Simulation summary

Formula & Symmetry & Case & Method & Remark & Result \\
\hline
BaBeSiO$_{4}$ & Cm, monoclinic & - & DFT (PBEsol) & - & static dielectric constant 9.8 \\
Ga$_{2}$SnPbSe$_{2}$ & R3m, rhombohedral & - & r2SCAN+rVV10 & doubtful: the cells may differ in a second way, such as a distortion that only some of them made, so their differences needn't come from the stated change & lowest optical phonon at the zone centre (negative if imaginary) 23.43 cm⁻¹ \\
pyrite-type OsO$_{2}$ & - & - & DFT (r2SCAN) & - & calculated band gap 0.00 eV \\
Ag2ScPd2 & C2/m & - & r2SCAN-L & - & volume 17.1 Å³ per atom \\
FeNi2S4 & C2/m & - & hybrid DFT (HSE06) & doubtful & magnetic moment 0.29 μB per atom \\
PtCu$_{2}$ & P-62m, hexagonal & - & DFT (PBEsol) & - & formation energy -0.02 eV per atom \\
ZrMo3B4 & Pmm2 & - & DFT (PBEsol) & - & bulk modulus 277 GPa \\
CsSbCl$_{6}$ & R-3, rhombohedral & (0001)-plane biaxial strain: +2.4% & r2SCAN+D3(BJ)-ATM & - & static dielectric constant 5.6 \\